Calculated properties

Calculations on a lithium interstitial in Sr₂Al₆O₁₁ (Pnnm, No. 58) with the study of a defect (r2SCAN, against HSE06's band edges) yield an energy of formation of the defect with the Fermi energy at the gap centre, in the growth limit that favours it of -0.54 eV and an interstitial formation energy at mid-gap (elemental reference) of -1.26 eV.
Calculations on Ta on Zr's site in monoclinic ZrO2 (P21/c) with the study of a defect (r2SCAN, against HSE06's band edges, with one trapped carrier's self-interaction removed) yield an energy of formation of the defect with the Fermi energy at the gap centre, in the growth limit that favours it of -1.17 eV.